Calculated properties

MoRu2Be (Fm-3m)
functional: isotropic Eliashberg theory in PBEsol
superconducting temperature by isotropic Eliashberg theory: 0.0 K